{"compound": "ordered In0.5Ga0.5As0.25P0.75", "space_group": "Pm", "method": "PBEsol", "atomic volume [Å3/atom]": 23.2}
{"compound": "Pb3S2Se", "space_group": "C2/c", "method": "PET-OMat-S (machine-learned potential)", "arithmetic mean of the Voigt and Reuss shear moduli [GPa]": 24.74, "VRH-averaged elastic modulus E [GPa]": 63.56, "ν_H": 0.285, "longitudinal wave velocity of the polycrystalline aggregate [km s⁻¹]": 3.301, "aggregate shear-wave velocity V_S [km s⁻¹]": 1.811, "elastic Debye temperature θ_D [K]": 197.8}
{"compound": "MgLaGa2", "space_group": "P4/mmm", "method": "MACE-MPA-0 (machine-learned potential)", "arithmetic mean of the Voigt and Reuss shear moduli [GPa]": 30.95, "VRH-averaged elastic modulus E [GPa]": 77.00, "C11 [GPa]": 85.97, "C12 [GPa]": 17.59, "C13 [GPa]": 41.65, "C33 [GPa]": 80.58}
{"compound": "Sr2Nb2S7", "space_group": "Cmc2_1", "method": "MACE-MPA-0 (machine-learned potential)", "remark": "doubtful: it relaxed to a cell whose proportions differ from the given one's by over 8%; without LO-TO splitting", "ω_max(Γ) [cm⁻¹]": 459}
{"compound": "Ba4Cd2BiAs3", "space_group": "Cm", "method": "PBEsol", "bulk modulus K [GPa]": 37}
{"compound": "HfNb2N3", "space_group": "P-6m2", "method": "BEEF-vdW", "formation energy from the elements [eV/atom]": -1.24}
{"compound": "Sc2ZnAl", "space_group": "P4/mmm", "method": "LDA", "electronic density of states near the Fermi level (within about 0.2 eV) [states/eV per atom]": 0.653, "average band velocity magnitude at E_F [10⁵ m/s]": 3.334}
{"compound": "ZrTiMoN3", "space_group": "P312", "method": "optB86b-vdW", "formation energy from the elements [eV/atom]": -1.32}